Crystal  Symmetry  Case  Method  Result
Ru2SrBaO6  Imm2  -  DFT-PBE  density of states within about 0.4 eV of the Fermi level 0.491 states/eV per atom; spin polarisation near the Fermi level -24.48 %; largest spin moment on one atom 1.331 μB
Janus PtSSe  P3m1  neutral Cu interstitial, 27-atom cell  PBE+D3(BJ)  density of states within about 0.4 eV of the Fermi level 0.272 states/eV per atom
antifluorite dimagnesium plumbide  -  -  revTPSS  density of states within about 0.4 eV of the Fermi level 0.161 states/eV per atom
ordered Si0.5Sn0.5  R3m  neutral Si vacancy (next to 1 Si and 3 Sn), 32 atoms per supercell  DFT-PBE  density of states within about 0.4 eV of the Fermi level 0.212 states/eV per atom
HfPtS2Te2  Pm  Cl substituting for S (next to 1 Hf and 2 Pt), 1 in 8  rev-vdW-DF2  density of states within about 0.4 eV of the Fermi level 0.278 states/eV per atom
δ′-Ti2N  I41/amd  C substituting for N, 10% C  DFT-PBEsol  density of states within about 0.4 eV of the Fermi level 0.474 states/eV per atom
Ta3ZrHf2N6  P3m1  neutral Hf-on-Ta antisite (site 1 of 3), 48 atoms per supercell  DFT (r2SCAN)  density of states within about 0.4 eV of the Fermi level 0.285 states/eV per atom
ordered Si0.5Ge0.25Sn0.25  P3m1  -  DFT-PBEsol  density of states within about 0.4 eV of the Fermi level 0.084 states/eV per atom